Formula & Case & Theory & Result \\
\hline
gaseous Mo(SiH3O)(OH)Cl2 & - & ωB97X-D3(BJ) & dipole moment 1.89 D \\
gaseous GaMe2(NEtMe) & name: (ethylmethylamido)dimethylgallium & ωB97M-V without VV10//ωB97X-D3(BJ) & dipole moment 0.11 D \\
single gas-phase pair of neutral Mg and Ru atoms & lowest state found, a positive value means Ru is the positive end of the dipole & scalar-relativistic r2SCAN & dipole moment (1.1 Å apart) -0.87 D; dipole moment (1.2 Å apart) -0.73 D; dipole moment (1.3 Å apart) -0.57 D; dipole moment (1.4 Å apart) 0.28 D; dipole moment (1.5 Å apart) -0.08 D; dipole moment (1.6 Å apart) -0.13 D \\
gaseous Ga2(C7H17N2O)2(Me)4 (C7H17N2O has SMILES CN(C)CC([O-])CN(C)C) & from the crystal with space group P-1, 1 formula unit per primitive cell, hypothetical packing copied from the In analogue, an ordered model of a disordered crystal & rev-vdW-DF2 & dipole moment 0.53 D; mean Ga-O bond length 2.020 Å; mean Ga-C bond length 1.973 Å \\
gaseous W(OMe)6 & - & PBE0-D3(BJ) & dipole moment 0.23 D; HOMO energy -7.51 eV; computed HOMO-LUMO gap 5.98 eV; zero-point energy 663.2 kJ/mol; standard entropy at 298 K 613 J/(mol K); harmonic wavenumber of the strongest infrared band 555 cm-1 \\
gaseous AlH2(MeCp) & - & ωB97X-D3(BJ) & dipole moment 2.04 D \\
gaseous Sn(NMe2) & - & PBE0-D3(BJ) & dipole moment 0.93 D; HOMO energy -4.43 eV; computed HOMO-LUMO gap 2.36 eV; zero-point energy 213.2 kJ/mol; standard entropy at 298 K 325 J/(mol K); harmonic wavenumber of the strongest infrared band 2979 cm-1 \\
gaseous InMe2(GeH3) & - & PBE0-D3(BJ) & dipole moment 1.36 D; HOMO energy -6.83 eV; computed HOMO-LUMO gap 5.33 eV; zero-point energy 243.8 kJ/mol; standard entropy at 298 K 434 J/(mol K); harmonic wavenumber of the strongest infrared band 2111 cm-1 \\
single gas-phase pair of neutral K and Ru atoms & lowest state found, a positive value means Ru is the positive end of the dipole & scalar-relativistic r2SCAN & dipole moment (0.25 Å apart) 0.64 D; dipole moment (0.3 Å apart) -0.05 D; dipole moment (0.35 Å apart) -0.95 D; dipole moment (0.4 Å apart) -1.52 D; dipole moment (0.45 Å apart) -2.01 D; dipole moment (0.5 Å apart) -2.01 D \\
gaseous [AlF3]2 & - & PBE0-D3(BJ) & dipole moment 0.01 D; HOMO energy -12.02 eV; computed HOMO-LUMO gap 10.56 eV; zero-point energy 46.7 kJ/mol; standard entropy at 298 K 388 J/(mol K); harmonic wavenumber of the strongest infrared band 977 cm-1 \\
single gas-phase pair of neutral Mn and Os atoms & lowest state found, a positive value means Os is the positive end of the dipole & scalar-relativistic r2SCAN & dipole moment (0.3 Å apart) 0.03 D; dipole moment (0.35 Å apart) 0.71 D; dipole moment (0.4 Å apart) -2.49 D; dipole moment (0.45 Å apart) 0.18 D; dipole moment (0.5 Å apart) -1.13 D; dipole moment (0.6 Å apart) 4.89 D \\
gaseous GaF3(NCMe) & name: (acetonitrile)trifluorogallium & ωB97M-V without VV10//ωB97X-D3(BJ) & dipole moment 9.92 D \\
single gas-phase pair of neutral N and Nb atoms & lowest state found, a positive value means Nb is the positive end of the dipole & scalar-relativistic r2SCAN & dipole moment (0.45 Å apart) 0.56 D; dipole moment (0.5 Å apart) 0.17 D; dipole moment (0.6 Å apart) -0.31 D; dipole moment (0.7 Å apart) 0.66 D; dipole moment (0.8 Å apart) 0.98 D; dipole moment (0.9 Å apart) 1.05 D \\
single gas-phase pair of neutral Ge and I atoms & lowest state found, a positive value means I is the positive end of the dipole & scalar-relativistic r2SCAN & dipole moment (2.2 Å apart) 0.48 D \\
single gas-phase pair of neutral Ne and Ba atoms & lowest state found, a positive value means Ba is the positive end of the dipole & scalar-relativistic r2SCAN & dipole moment (2 Å apart) -0.99 D; dipole moment (2.2 Å apart) -1.17 D; dipole moment (2.4 Å apart) -1.31 D; dipole moment (2.6 Å apart) -1.39 D; dipole moment (2.8 Å apart) -1.39 D; dipole moment (3 Å apart) -1.31 D \\
gaseous Rh(acac)(C4H6) & name: (acetylacetonato)(butadiene)rhodium & ωB97M-V without VV10//ωB97X-D3(BJ) & dipole moment 0.91 D \\
gaseous Ga(OMe)3 & - & PBE0-D3(BJ) & dipole moment 0.00 D; HOMO energy -7.85 eV; computed HOMO-LUMO gap 6.95 eV; zero-point energy 328.5 kJ/mol; standard entropy at 298 K 441 J/(mol K); harmonic wavenumber of the strongest infrared band 1113 cm-1 \\
gaseous SiH3Cl & - & ωB97X-D3(BJ) & dipole moment 1.34 D \\
gaseous AuS & name: gold monosulfide & ωB97M-V without VV10//ωB97X-D3(BJ) & dipole moment 3.15 D \\
single gas-phase pair of neutral Al and Rb atoms & lowest state found, a positive value means Rb is the positive end of the dipole & scalar-relativistic r2SCAN & dipole moment (0.5 Å apart) 2.39 D; dipole moment (0.6 Å apart) 3.33 D; dipole moment (0.7 Å apart) 3.66 D; dipole moment (0.8 Å apart) 3.69 D; dipole moment (0.9 Å apart) 5.09 D; dipole moment (1 Å apart) 5.87 D \\
single gas-phase pair of neutral Sb and Re atoms & lowest state found, a positive value means Re is the positive end of the dipole & scalar-relativistic r2SCAN & dipole moment (1.5 Å apart) -0.83 D; dipole moment (1.6 Å apart) -0.36 D; dipole moment (1.8 Å apart) 0.72 D; dipole moment (2 Å apart) 0.89 D; dipole moment (2.2 Å apart) 0.90 D; dipole moment (2.4 Å apart) 2.40 D \\
single gas-phase pair of neutral Al and Ru atoms & lowest state found, a positive value means Ru is the positive end of the dipole & scalar-relativistic r2SCAN & dipole moment (0.5 Å apart) 1.78 D; dipole moment (0.6 Å apart) 1.65 D; dipole moment (0.7 Å apart) 2.17 D; dipole moment (0.8 Å apart) 1.40 D; dipole moment (0.9 Å apart) 0.55 D; dipole moment (1 Å apart) 1.70 D \\
single gas-phase pair of neutral Sb and Au atoms & lowest state found, a positive value means Au is the positive end of the dipole & scalar-relativistic r2SCAN & dipole moment (1.5 Å apart) 0.17 D; dipole moment (1.6 Å apart) 0.48 D; dipole moment (1.8 Å apart) 0.81 D; dipole moment (2 Å apart) 0.88 D; dipole moment (2.2 Å apart) 0.73 D; dipole moment (2.4 Å apart) 0.44 D \\
an isolated pair of neutral Li and Lu atoms & lowest electronic state found, positive if the Lu end is positive & scalar-relativistic r2SCAN & dipole moment (0.125 Å apart) -0.34 D; dipole moment (0.15 Å apart) 0.23 D; dipole moment (0.2 Å apart) 0.15 D; dipole moment (0.25 Å apart) 0.19 D; dipole moment (0.3 Å apart) 0.29 D; dipole moment (0.35 Å apart) 0.40 D \\
gaseous GaMe2(iPr-amd) & iPr-amd: N,N'-diisopropylacetamidinato & PBE0-D3(BJ) & dipole moment 2.87 D; HOMO energy -5.93 eV; computed HOMO-LUMO gap 5.59 eV; zero-point energy 829.5 kJ/mol; standard entropy at 298 K 591 J/(mol K); harmonic wavenumber of the strongest infrared band 1590 cm-1 \\
gaseous SeEtCl & - & PBE0-D3(BJ) & dipole moment 2.41 D; HOMO energy -6.50 eV; computed HOMO-LUMO gap 4.59 eV; zero-point energy 176.1 kJ/mol; standard entropy at 298 K 336 J/(mol K); harmonic wavenumber of the strongest infrared band 3051 cm-1 \\
gaseous SiPh & name: phenylsilicon & ωB97M-V without VV10//ωB97X-D3(BJ) & dipole moment 2.05 D \\
gaseous GeF(OH)2 & name: fluorodihydroxogermanium & ωB97M-V without VV10//ωB97X-D3(BJ) & dipole moment 1.93 D \\
gaseous MoO2(OMe) & name: methoxodioxomolybdenum & ωB97M-V without VV10//ωB97X-D3(BJ) & dipole moment 4.08 D \\
gaseous Co(OH)2 & name: dihydroxocobalt & ωB97M-V without VV10//ωB97X-D3(BJ) & dipole moment 0.01 D \\
gaseous CH3C(CH3)NC(CH3)O & - & PBE0-D3(BJ) & dipole moment 3.74 D; HOMO energy -7.07 eV; computed HOMO-LUMO gap 6.38 eV; zero-point energy 350.9 kJ/mol; standard entropy at 298 K 384 J/(mol K) \\
gaseous Ga(C8H14NO)(NMe2)2 (C8H14NO has SMILES CC([O-])=CC(C)=NC(C)C) & from the crystal with space group P21/c, 4 formula units per primitive cell & rev-vdW-DF2 & dipole moment 4.32 D; mean Ga-O bond length 1.936 Å; mean Ga-N bond length 1.901 Å \\